Simulation summary

At the r2SCAN level, hexagonal LiPuBi (space group P63/mmc, No. 194) shows a magnetisation of 0.92 T and a spin polarisation at Fermi level of 100 %.
According to r2SCAN, rhombohedral Pd3Zn4 (space group R-3m, No. 166) has a reflectance (450 nm) of 56 %, a reflectance (550 nm) of 57 %, a reflectance (633 nm) of 67 % and a reflectance (650 nm) of 71 %.
At the r2SCAN level, Na2CaOsO6 (space group P21/c) shows a formation energy of -1.81 eV per atom.
According to r2SCAN, MnRhIr2 (space group P4/mmm) has a reflectance (450 nm) of 70 %, a reflectance (550 nm) of 68 %, a reflectance (633 nm) of 71 % and a reflectance (650 nm) of 72 %.
According to r2SCAN, monoclinic Al10Si2O19 (space group Pm, No. 6) has an electron mass (along b) of 0.42 m_e, an electron mass (along a) of 0.67 m_e and an electron mass (along c) of 1.4 m_e.
At the r2SCAN+U level, monoclinic Mn4Ta2O9 (space group Cc, No. 9) shows an elastic constant (C44) of 59.8 GPa, an elastic constant (C55) of 59.4 GPa, an elastic constant (C66) of 68.7 GPa, an elastic constant (C15) of 2.5 GPa, an elastic constant (C25) of 16.0 GPa and an elastic constant (C35) of 6.4 GPa.
According to r2SCAN, tetragonal Zr3VPt12 (space group P4/mmm, No. 123) has a mean Bader charge (Zr) of 1.96 e, a mean Bader charge (V) of 1.41 e and a mean Bader charge (Pt) of -0.61 e.
At the r2SCAN+rVV10 level, trigonal Cs2LiRuBr6 (space group P-3m1, No. 164) shows a bulk modulus of 18 GPa.
According to r2SCAN+rVV10 shifted to the HSE06 gap, orthorhombic C2H6N2O (space group P212121, No. 19) has a refractive index at 589 nm (along a) of 1.51, a refractive index at 589 nm (along b) of 1.61 and a refractive index at 589 nm (along c) of 1.62.
According to r2SCAN shifted to the HSE06 gap+SOC, CuAt (space group I4/m) has a refractive index at long wavelengths of 2.84, an electronic permittivity of 8.08, a refractive index at 589 nm of 2.62, a birefringence at long wavelengths of 0.121, a birefringence at 589 nm of 0.003 and an onset of direct absorption at 1 per μm of 1.02 eV.
According to r2SCAN, tetragonal ZrGa (space group I41/amd, No. 141) has a mean Bader charge (Zr) of 1.35 e and a mean Bader charge (Ga) of -1.35 e.
According to r2SCAN, monoclinic ScTi4Se8 (space group C2, No. 5) has an elastic constant (C11) of 126 GPa, an elastic constant (C12) of 27.7 GPa, an elastic constant (C13) of 29.2 GPa, an elastic constant (C22) of 120 GPa, an elastic constant (C23) of 27.5 GPa and an elastic constant (C33) of 80.2 GPa.
According to r2SCAN, monoclinic Gd2ZnGa3 (space group Cm, No. 8) has a mean Bader basin volume (Gd) of 19.1 Å³, a mean Bader basin volume (Zn) of 18.6 Å³ and a mean Bader basin volume (Ga) of 21.5 Å³.
According to r2SCAN, monoclinic V2Pd8Al (space group C2/m, No. 12) has a states at the Fermi level of 0.74 per eV per atom.
According to r2SCAN, orthorhombic RhGaGe (space group Ima2, No. 46) has a formation energy of -0.36 eV per atom.
According to r2SCAN, tetragonal BaZnSbF (space group P4/nmm, No. 129) has an absorption of a small sphere in water (400 to 700 nm) of 3.6 μm²/μm³ and an absorption of a small sphere in water (700 to 1350 nm) of 0.15 μm²/μm³.
According to r2SCAN, monoclinic Hf3TiV8 (space group Cm, No. 8) has a states at the Fermi level per eV per atom of its element (Hf 5d) of 1.39, a states at the Fermi level per eV per atom of its element (Ti 3d) of 1.37 and a states at the Fermi level per eV per atom of its element (V 3d) of 1.17.
At the r2SCAN level, BaAmO3 (space group C2/c) shows a hole mass (along c) of 1.9 m_e and a hole mass (along b) of 4.1 m_e.
At the r2SCAN level, tetragonal Nb2Ir2GaBi (space group I-42d, No. 122) shows a distance to the next valence band of 0.00 eV.
According to r2SCAN, NiPtAl2 (space group P4/mmm) has a quadrupole coupling size (Al) of 1.61 MHz and a highest NQR line (Al) of 0.435 MHz.
At the r2SCAN level, trigonal Ba3NpP2N6 (space group P-3m1, No. 164) shows a nearest neighbours (P–N) of 1.69 Å, a nearest neighbours (Np–N) of 2.22 Å and a nearest neighbours (Ba–N) of 2.89 Å.
According to r2SCAN, rhombohedral CmAlH6 (space group R-3m, No. 166) has a largest spin moment within a sphere of 6.36 μB.
At the r2SCAN level, tetragonal PuMnRuSi2 (space group I-4m2, No. 119) shows a mean Bader charge (Pu) of 1.38 e, a mean Bader charge (Mn) of 0.44 e, a mean Bader charge (Ru) of -0.97 e and a mean Bader charge (Si) of -0.43 e.
According to r2SCAN, MnCoPdAl (space group F-43m) has an absorption of a small sphere in water (400 to 700 nm) of 16 μm²/μm³ and an absorption of a small sphere in water (700 to 1350 nm) of 9.0 μm²/μm³.